DFT results

Within r2SCAN+rVV10, magnesium sesquicarbide in Fdd2, #43 is found to have a mass per unit volume of 2.31 g/cm3, a ΔE vs. competing phases of 136 meV/atom and a crystal binding energy relative to isolated atoms of 5.22 eV/atom. In experiments on Mg2C3 (Pnnm), the density is 2.204 g/cm³ (X-ray).
Within r2SCAN+rVV10, ThCr2Si2-type BaRu2As2 is found to have a mass per unit volume of 7.69 g/cm3, a crystal binding energy relative to isolated atoms of 5.16 eV/atom and a Fermi-level density of states of 0.329 per eV per atom.
Within DFT (PBE), Pd13Ga5 in C2/m is found to have a mass per unit volume of 10.59 g/cm3, a ΔE vs. competing phases of -2 meV/atom, a crystal binding energy relative to isolated atoms of 3.95 eV/atom and a Fermi-level density of states of 0.26 per eV per atom.
calcium fluoroberyllate in I41/a, #88 was studied in r2SCAN meta-GGA, where its mass per unit volume equals 3.20 g/cm3, its ΔE vs. competing phases equals 12 meV/atom and its crystal binding energy relative to isolated atoms equals 5.46 eV/atom.
Ba2MnSb2O in I-4m2, #119 was studied in r2SCAN meta-GGA, where its mass per unit volume equals 5.52 g/cm3, its ΔE vs. competing phases equals 156 meV/atom, its crystal binding energy relative to isolated atoms equals 3.90 eV/atom and its Fermi-level density of states equals 0.09 per eV per atom.
Within r2SCAN+D3, (SOCl2)2(Cl2) in P2/c, #13 is found to have a mass per unit volume of 2.00 g/cm3.
Within r2SCAN meta-GGA, potassium aurate in Pmmm, #47 is found to have a mass per unit volume of 7.01 g/cm3, a ΔE vs. competing phases of -115 meV/atom and a crystal binding energy relative to isolated atoms of 3.37 eV/atom. In experiments on it, the density is 7.06 g/cm³ (X-ray powder diffraction).
Within r2SCAN meta-GGA, niobium nitride in P-6m2, #187 is found to have a mass per unit volume of 7.77 g/cm3, a ΔE vs. competing phases of 71 meV/atom, a crystal binding energy relative to isolated atoms of 6.88 eV/atom and a Fermi-level density of states of 0.16 per eV per atom. Experiment gives NbN (NaCl type, Fm-3m) a cohesive energy of 7.405 eV per atom. Experiment gives NbN (hexagonal) a density of 8.43 g/cm³.
Within r2SCAN+U+rVV10, ZnFeInO4 in P3m1 is found to have a mass per unit volume of 6.06 g/cm3 and a ΔE vs. competing phases of 25 meV/atom.
Lu3Ga3Cr2O12 in Ia-3d, #230 was studied in r2SCAN+U, where its mass per unit volume equals 7.58 g/cm3 and its ΔE vs. competing phases equals -13 meV/atom.
Within r2SCAN+rVV10, Cs4Pt2O in C2/m, #12 is found to have a mass per unit volume of 7.91 g/cm3, a ΔE vs. competing phases of 200 meV/atom and a crystal binding energy relative to isolated atoms of 3.02 eV/atom.
Within r2SCAN+rVV10, Ba3AlS4I in Ima2, #46 is found to have a mass per unit volume of 4.24 g/cm3 and a crystal binding energy relative to isolated atoms of 4.74 eV/atom.
NaHF2 in R-3m was studied in r2SCAN+rVV10, where its mass per unit volume equals 2.26 g/cm3, its ΔE vs. competing phases equals -28 meV/atom and its crystal binding energy relative to isolated atoms equals 3.72 eV/atom. Experiment gives it a density of 2.14 g/cm³.
Within r2SCAN+D4, (SOCl2)(Cl2) in Cm, #8 is found to have a mass per unit volume of 1.84 g/cm3 and a ΔE vs. competing phases of 34 meV/atom.
K2Y4Cu4Se9 in C2/m, #12 was studied in r2SCAN meta-GGA, where its mass per unit volume equals 5.11 g/cm3, its ΔE vs. competing phases equals 6 meV/atom and its crystal binding energy relative to isolated atoms equals 4.48 eV/atom.
Within DFT (PBE), CrFeB2 in I41md, #109 is found to have a mass per unit volume of 6.53 g/cm3, a ΔE vs. competing phases of 24 meV/atom, a crystal binding energy relative to isolated atoms of 5.82 eV/atom and a Fermi-level density of states of 0.51 per eV per atom.
Within DFT (PBE), TaReB in Pmma, #51 is found to have a mass per unit volume of 16.56 g/cm3, a ΔE vs. competing phases of 13 meV/atom, a crystal binding energy relative to isolated atoms of 7.98 eV/atom and a Fermi-level density of states of 0.39 per eV per atom.
GdLu3S6 in R3, #146 was studied in DFT (PBE), where its mass per unit volume equals 5.91 g/cm3, its ΔE vs. competing phases equals 24 meV/atom and its crystal binding energy relative to isolated atoms equals 5.48 eV/atom.
Within r2SCAN meta-GGA, Fe11Co3Rh2 in Pm-3m, #221 is found to have a mass per unit volume of 8.61 g/cm3, a crystal binding energy relative to isolated atoms of 4.92 eV/atom and a Fermi-level density of states of 0.446 per eV per atom.
Within DFT (PBEsol), Zr3Nb2GaAl3 in P63/mcm is found to have a mass per unit volume of 6.22 g/cm3 and a Fermi-level density of states of 0.72 per eV per atom.
Within r2SCAN meta-GGA, antiperovskite Mn3HgN in Pm-3m, #221 is found to have a mass per unit volume of 9.14 g/cm3, a ΔE vs. competing phases of -28 meV/atom, a crystal binding energy relative to isolated atoms of 3.32 eV/atom and a Fermi-level density of states of 0.52 per eV per atom.
Within r2SCAN meta-GGA, K2P4O11 in C2 is found to have a mass per unit volume of 2.42 g/cm3, a ΔE vs. competing phases of -11 meV/atom and a crystal binding energy relative to isolated atoms of 5.06 eV/atom.
Within r2SCAN+U, orthorhombic sodium manganese dioxide is found to have a mass per unit volume of 4.23 g/cm3 and a ΔE vs. competing phases of -73 meV/atom. In the lab, it shows a density of 4.2 g/cm³ (β).
rubidium germanium bromide in R3m, #160 was studied in r2SCAN+rVV10, where its mass per unit volume equals 3.93 g/cm3, its ΔE vs. competing phases equals 20 meV/atom and its crystal binding energy relative to isolated atoms equals 3.04 eV/atom.